| formula | symmetry | functional | absorption cross section per particle volume (C<sub>abs</sub>/V) for a small sphere immersed in water, 400 to 700 nm [μm²/μm³] | absorption cross section per particle volume (C<sub>abs</sub>/V) for a small sphere immersed in water, 700 to 1350 nm [μm²/μm³] |
|---|---|---|---|---|
| Zr<sub>2</sub>VZn | P4/mmm | r²SCAN | 12 | 5.4 |
| LaPt<sub>2</sub>Sb<sub>2</sub> | P4/nmm | r²SCAN | 17 | 7.0 |
| LiMgPtGe | F-43m | r²SCAN | 23 | 7.2 |
| V<sub>2</sub>CTe<sub>2</sub> | P-3m1 | r2SCAN+rVV10 | 10 | 4.6 |
| Y<sub>3</sub>Ag<sub>2</sub>Zn | P4/mmm | r²SCAN | 27 | 7.8 |
| U<sub>2</sub>PH<sub>2</sub>S | P-3m1 | r²SCAN | 7.2 | 7.0 |
| SrZn<sub>3</sub>Al | I4mm | r²SCAN | 22 | 4.6 |
| La<sub>4</sub>PNSe<sub>2</sub> | P2/m | r2SCAN+rVV10 | 7.8 | 21 |
| EuGaGe | P6<sub>3</sub>/mmc | r²SCAN | 14 | 5.2 |
| YScPdCu | F-43m | r²SCAN | 32 | 8.3 |
| Sc<sub>5</sub>P<sub>4</sub>Se | I4/m | r²SCAN | 12 | 5.8 |
| Au8Zn3Al2 | Cmmm | r²SCAN | 17 | 2.4 |
| Cu<sub>2</sub>Au<sub>3</sub> | C2/m | r²SCAN | 29 | 1.7 |
| Nb<sub>6</sub>Mo<sub>2</sub>Ga | P-3m1 | r²SCAN | 11 | 2.8 |
| Ag<sub>6</sub>In<sub>5</sub>Ga | Immm | r²SCAN | 11 | 1.6 |
| YPd<sub>4</sub>Zn<sub>3</sub> | R-3m | r²SCAN | 26 | 4.0 |
| Ta<sub>3</sub>Mn<sub>2</sub> | P4/mmm | r²SCAN | 8.2 | 3.4 |
| Sc4SnC2S | P-6m2 | r²SCAN | 17 | 5.5 |
| CaCu<sub>2</sub>Au<sub>10</sub> | Fmmm | r²SCAN | 26 | 3.0 |
| Pd<sub>5</sub>PtAu<sub>2</sub> | Pbam | r²SCAN | 18 | 3.4 |
| Ra2Ge | Pnma | r²SCAN | 16 | 2.9 |
| YHg3 | P63/mmc | r²SCAN | 20 | 3.4 |
| WRuP | Pnma | r²SCAN | 9.2 | 3.3 |
| Ba<sub>2</sub>Cu<sub>3</sub>Al<sub>5</sub> | Ibam | r²SCAN | 21 | 5.5 |